According to phonons alone in PBEsol, at 300 K, TiWMoC3 (#160) has an electron mean free path λ (300 K) of 17.6 nm.
According to r²SCAN+rVV10, Sr3Mn4Hg2P6 (#12) has a m*_DOS,e of 2.39 m_e, an electron effective mass in the lightest direction of 1.01 m_e, a heaviest principal electron mass of 1.64 m_e, a CB to CB+1 separation ΔE at the CBM k-point of 0.02 eV, a density of states effective mass of holes mdh of 0.58 m_e and a mh* along the lightest direction of 0.16 m_e.